Task: estimate the DFT (PBEsol) result for the Ge4 Mo1 Nb1 (110) surface (C2/m) (9.3 Å film).
Answer: work function 4.81 eV

Q: What does BLYP give for the Ga1 La4 Sb1 (100) surface (C2/c) (12.3 Å film)?
A: The work function is 1.63 eV.

Q: What does WC give for the (11-20) surface of Y2TeS (R3m) (5.9 Å film)?
A: The work function is 3.27 eV.

Q: What does DFT (PBEsol) give for the B2 C1 U1 (001) surface (Pmma) (8.1 Å film)?
A: The work function is 4.77 eV.

Task: estimate the r2SCAN meta-GGA result for the (001) surface of rutile VO2 (P42/mnm) (5.6 Å film).
Answer: work function 4.97 eV
In the lab, VO2 (P21/c) shows a work function of 4.81 eV.

Q: What does DFT (PBEsol) give for the Ag6 Au3 In2 (001) surface (C2/m) (10.1 Å film)?
A: The work function is 4.38 eV.

Task: estimate the BEEF-vdW result for the Ag5 Ga4 Zn2 (110) surface (C2/m) (9.0 Å film).
Answer: work function 4.29 eV

Task: estimate the DFT (PBEsol) result for the (110) surface of RuNi2Cu2Al5 (P4/mmm) (8.4 Å film).
Answer: work function 4.80 eV